| formula | system | functional | remark | log10 k∞ at 100 °C (upper limit, k∞ in cm³ molecule⁻¹ s⁻¹) | log10 k∞ at 200 °C (upper limit, k∞ in cm³ molecule⁻¹ s⁻¹) | log10 k∞ at 300 °C (upper limit, k∞ in cm³ molecule⁻¹ s⁻¹) | log10 k∞ at 400 °C (upper limit, k∞ in cm³ molecule⁻¹ s⁻¹) |
|---|---|---|---|---|---|---|---|
| homogeneous gas reaction in which AlF3 and AlCl3 swap ligands to yield AlClF2 and AlCl2F | - | collision-limit rate theory on PBE0-D3(BJ)//ωB97X-D3(BJ) | not checked against measurements; no saddle was found, and the real rate may be far lower; the pair may be trapped as a complex | -9.6 | -9.5 | -9.5 | -9.4 |
| the gas-phase abstraction Ru(chd)(CO)3 + Cl → Ru(cyclo[CH2CHCHCHCHCH])(CO)3 + HCl | chd: 1,3-cyclohexadiene | collision theory for hard spheres 5 Å across | not checked against measurements; no saddle was found, and the real rate may be far lower | -9.4 | -9.4 | -9.3 | -9.3 |
| homogeneous gas reaction in which HfCl4 and BH3 swap ligands to yield HfHCl3 and BH2Cl | - | collision-limit rate theory on PBE0-D3(BJ)//ωB97X-D3(BJ) | not checked against measurements; no saddle was found, and the real rate may be far lower | -21.5 | -18.6 | -16.7 | -15.3 |
| homogeneous gas reaction in which HfCl4 and AlH3 swap ligands to yield HfHCl3 and AlH2Cl | - | collision-limit rate theory on PW6B95-D3(BJ)//ωB97X-D3(BJ) | not checked against measurements; no saddle was found, and the real rate may be far lower | -13.1 | -12.0 | -11.2 | -10.7 |
| gas-phase reaction MoO2Br2 + Si(OSiH3)3 → MoOBr2 + Si(O)(OSiH3)3 | second reactant: a molecular model of an E′ centre, which is a threefold Si with an unpaired electron; surface modeled: silica | collision-limit rate theory on CCSD(T)//ωB97X-D3(BJ) | not checked against measurements; no saddle was found, and the real rate may be far lower; the pair has a much lower bound form, so the molecule may stay on the site instead; the pair may be trapped as a complex | -22.5 | -19.5 | -17.5 | -16.1 |
| homogeneous gas reaction in which Al(CH3)2Cl and AlI3 swap ligands to yield Al(CH3)2I and AlClI2 | - | collision-limit rate theory on PBE0-D3(BJ)//ωB97X-D3(BJ) | not checked against measurements; no saddle was found, and the real rate may be far lower | -9.9 | -9.8 | -9.7 | -9.6 |
| abstraction reaction NbI5 + SiH3 → NbI4 + SiH3I in the gas phase | - | collision theory for hard spheres 5 Å across | not checked against measurements; no saddle was found, and the real rate may be far lower; one step's saddle wasn't found in DFT | -9.4 | -9.3 | -9.3 | -9.3 |
| abstraction reaction RhH(CO)4 + OH → Rh(CO)4 + H2O in the gas phase | - | collision theory for hard spheres 5 Å across | not checked against measurements; no saddle was found, and the real rate may be far lower | -9.3 | -9.2 | -9.2 | -9.1 |
| homogeneous gas reaction in which HfF4 and Al(CH3)2Cl swap ligands to yield HfClF3 and Al(CH3)2F | - | collision-limit rate theory on ωB97M-V//ωB97X-D3(BJ) | not checked against measurements; no saddle was found, and the real rate may be far lower; the pair may be trapped as a complex | -9.6 | -9.6 | -9.5 | -9.5 |
| gas-phase reaction of Co(CO)2(NO) with HI giving the oxidative-addition product CoHI(CO)2(NO) | - | collision-limit rate theory on r²SCAN-D4//ωB97X-D3(BJ) | the same calculation in ωB97M-V missed its lab check on rates; no saddle was found, and the real rate may be far lower; spin-contaminated; one step's saddle wasn't found in DFT; may be far slower at low pressure; the path may end in a higher isomer of the product | -9.6 | -9.5 | -9.5 | -9.4 |
| homogeneous gas reaction in which NbBr5 and Al(CH3)2Cl swap ligands to yield NbBr4Cl and Al(CH3)2Br | - | collision-limit rate theory on r²SCAN-D4//ωB97X-D3(BJ) | not checked against measurements; no saddle was found, and the real rate may be far lower | -9.8 | -9.7 | -9.7 | -9.7 |
| protonolysis reaction IrCl(CO)3(g) + N2H4(g) → Ir(NH2NH)(CO)3(g) + HCl(g) | - | collision-limit rate theory on r²SCAN-D4//ωB97X-D3(BJ) | the same calculation in ωB97M-V missed its lab check on rates; no saddle was found, and the real rate may be far lower | -19.8 | -17.7 | -16.2 | -15.2 |